First-principles data

Compound & Symmetry & Method & Remark & Energy of mixing from SnPbSe2 and SnPbS2 in the P4/mmm structure [meV/atom] \\
\hline
SnPbSeS & I-4m2, #119 & PET-OMAD-S (machine-learned potential) & doubtful: the cell and its end members may not have kept one structure & 6.456 \\
Sn2Pb2Se3S & I4/mmm & DFT-PBEsol & doubtful: the cell and its end members may not have kept one structure & 4.308 \\